Within r2SCAN, Cr1 Ir2 Ru4 Ti1 (Cmmm, orthorhombic) is found to have an average bond length from Ru to its 12 closest atoms of 2.685 Å.

Within PBEsol, Fe3 Pt8 Ru1 (C2/m, monoclinic) (remark: not the ground state) is found to have an average bond length from Ru to its 12 closest atoms of 2.672 Å and an average bond length from Fe to its 12 closest atoms of 2.667 Å.